Molybdenum on the zinc site (MoZn) in ZnO (zinc monoxide) (q = +2, S = 2/2, n_def = 1×10²⁰ cm⁻³, without phonon–carrier scattering, orientational average) was studied in r²SCAN + T-matrix and Boltzmann transport (remark: this method missed its lab check on dopants that give free carriers; the defect's scattering is probably a little low; leaves out scattering by the defect's spin or reorientation; rough, as an atom is too loosely held to be harmonic; its structure depends on the supercell's size), where its reduction of the lattice thermal conductivity at 300 K equals 45 % and its added thermal resistivity at 300 K equals 17 m K/kW.

Within HSE06 (partly with r²SCAN force constants) + T-matrix and Boltzmann transport, carbon on the oxygen site (CO) in alpha-gallium sesquioxide (R-3c, no. 167) (q = -1, spin 1/2, defects at 1×10²⁶ m⁻³, phonon-electron scattering omitted, mean over crystal directions) (remark: the same calculation in r2SCAN missed its lab check on dopants that give free carriers; the defect's scattering is probably a little low; leaves out scattering by the defect's spin or reorientation; the change in the bonds probably reaches beyond the atoms calculated) is found to have a reduction of the lattice thermal conductivity at 300 K of 5.2 % and an added thermal resistivity at 300 K of 3.7 m K/kW.

An arsenic interstitial defect (As_i) in AlN (aluminium nitride) (neutral defect, S = 1/2, concentration 1 × 10²⁰ cm⁻³, directionally averaged) was studied in HSE06 (partly with r²SCAN force constants) + T-matrix and Boltzmann transport (remark: the same calculation in r2SCAN missed its lab check; leaves out scattering by the defect's spin or reorientation), where its reduction of the lattice thermal conductivity at 300 K equals 71 % and its added thermal resistivity at 300 K equals 7.0 m K/kW.